Within HSE06, interstitial F adjacent to interstitial F (F_i–F_i) in IGZO in P2/m (Ga and Zn ordered in rows, charge -1, spin 1/2, about Cs symmetry, nucleus: In with 6 O at 2.14 to 2.24 Å, 3.12 Å from the atom with the most spin) (remark: this charge is never the stable one; the sign means little, as η is near 1) is found to have a quadrupole coupling eQVzz/h of ¹¹⁵In of 170 MHz and a field-gradient asymmetry η of 0.95.

A N-on-O substitution (NO) in bixbyite indium oxide in Ia-3 (charge 0, spin 1/2, about C1 symmetry, nucleus: In with 5 O at 2.10 to 2.21 Å and 1 N at 2.48 Å, 2.48 Å from the atom with the most spin) was studied in PBEsol on HSE06 geometries, where its quadrupole coupling eQVzz/h of ¹¹⁵In equals -104 MHz and its net spin on the atom (in its Voronoi cell) equals 0.018 electrons.